the reaction CH2CCHCCH* → CHCCHCCH* + H* on Mo(110) by rev-vdW-DF2 (remark: not checked against measurements) → energy of reaction with all species adsorbed separately -0.69 eV
hydroxylated anatase TiO$_2$(001) surface with 4.7 terminal OH per square nanometre, etch step *Ti + *OH + HF(g) + NH3(g) → *Ti-F + H2O(g) + NH3(g) (HF turning OH into H2O, with NH3 as the proton's relay), 1.28 nm² slab cell by HSE06-D3(BJ)//r²SCAN+rVV10 (remark: not checked against measurements; the product is barely a minimum) → final-state energy before desorption, relative to the separated reactants -1.42 eV, desorption energy of the two gaseous products together 1.05 eV
Mo(CO)_ads → Mo_ads + CO_ads step on the Si-terminated Mo$_5$Si$_3$(110) surface by rev-vdW-DF2 (remark: this method puts whole depositions too far uphill) → energy of reaction with all species adsorbed separately 0.81 eV
surface reaction CO(ads) → C(ads) + O(ads) on Ru(0001) with 11.8 preadsorbed O atoms per nm², slab cell with a surface area of 1.02 nm² by optB88-vdW//rev-vdW-DF2 (remark: not checked against measurements) → energy of reaction with all species adsorbed separately 2.33 eV
CH$_3$CO(a) → CH$_3$C(a) + O(a) on the (110) face of CsCl-prototype RuSi terminated by both Ru and Si by r²SCAN+rVV10//rev-vdW-DF2 (remark: not checked against measurements) → energy of reaction with all species adsorbed separately -0.33 eV
the reaction NH3* + I* → NH2* + HI* on Si-terminated CoSi2(111) by RPBE//rev-vdW-DF2 (remark: not checked against measurements) → energy of reaction with all species adsorbed separately 1.05 eV
surface reaction Ta((CH$_3$)$_3$CNH)(NH)(ads) → Ta(NH)(ads) + (CH$_3$)$_3$CNH(ads) on N-terminated ε-TaN(10-11) by RPBE//rev-vdW-DF2 (remark: this method puts whole depositions too far uphill) → energy of reaction with all species adsorbed separately 0.17 eV
the reaction Me-amd* + CH3CH2OH* → HMe-amd* + CH3CH2O* on Ni(111), HMe-amd: N,N'-dimethylacetamidine, Me-amd: N,N'-dimethylacetamidinate by rev-vdW-DF2 (remark: not checked against measurements) → energy of reaction with all species adsorbed separately -0.35 eV